1. Co4PtAl5 (P4/mmm): r2SCAN field gradient Vzz (Pt) -2.10 ×10²¹ V/m², field gradient's asymmetry (Pt) 0.36